First-principles data

[DFT-r2SCAN] C49-titanium disilicide: reflectance (λ = 450 nm) = 50 %, reflectance (λ = 550 nm) = 51 %, reflectance (λ = 633 nm) = 53 %, reflectance (λ = 650 nm) = 53 %